We ran r2SCAN+rVV10 on one Cd atom on free-standing monolayer 1H-MoSe2 with a vacancy of one Mo and three of its Se neighbours (cut from the upper face) (where it lands from above) (remark: this method missed its lab check) and found that its z coordinate relative to the sheet's mid-plane is 0.82 Å.

We ran r2SCAN+rVV10 on one He atom on free-standing monolayer 1H-MoSe2 with O in place of one Se of the upper face (in its physisorption well on the upper side) and found that its signed height above the sheet's mid-plane is 4.08 Å, its off-center distance from the middle of the defect, parallel to the surface is 0.06 Å, its net atomic charge of He from Bader analysis is -0.01 e, its minimum guest-to-sheet helium–oxygen distance r_min is 2.99 Å, its minimum guest-to-sheet helium–selenium distance r_min is 3.90 Å and its maximal single-atom displacement in the host sheet is 0.00 Å.

We ran r2SCAN+rVV10 on single Pb atom on suspended single-layer GaSe with one V_Se in the top face (TS for passing through the sheet) and found that its z coordinate relative to the sheet's mid-plane is -0.19 Å, its net atomic charge of Pb from Bader analysis is 0.63 e, its μ_Pb (Hirshfeld) is 0.00 Bohr magnetons, its net spin magnetization is 0.0 Bohr magnetons, its r_min(Pb–Ga) is 2.71 Å and its r_min(Pb–Se) is 2.77 Å.

We ran r2SCAN+rVV10 on one Y atom on free-standing monolayer 1H-MoTe2 with O in place of one Te of the upper face (at its deepest site) (remark: at its deepest site the atom has taken the place of one Mo, which it pushed off) and found that its z coordinate relative to the sheet's mid-plane is 0.35 Å, its net atomic charge of Y from Bader analysis is 1.73 e, its μ_Y (Hirshfeld) is 0.10 Bohr magnetons, its net spin magnetization is 1 Bohr magnetons, its r_min(Y–O) is 2.06 Å and its r_min(Y–Mo) is 2.75 Å.